Formula; Space group; Method; Result
CsAlC2O6; R-3, no. 148; DFT-PBEsol; B0 64 GPa
Ti2NbMo5; C2/m; DFT-HSE06; cell volume per atom 15.7 Å3/atom